At the LAK + Landauer transport level, the Σ11 (113)[1-10] symmetric tilt grain boundary in bcc Ta (remark: the same calculation in r2SCAN missed its lab check) shows a RA product of 0.843 fΩ m², a ⟨R⟩, average electron reflection probability of 58.4 % and a Landauer conductance per unit cross-sectional area of 0.6918 ×10¹⁵ S/m².
According to DD-r2SCAN, silicon-site tin in β-Si3N4 (spin state with total moment 0 μB for defect charge 0 and 1 μB for defect charge -1) (remark: one charge is never the lowest (negative U); such values missed their lab check) has a vertical photoionization energy for electron emission from charge state -1 of 2.93 eV and a vertical luminescence energy for valence-band hole capture, initial defect charge -1 of 4.02 eV.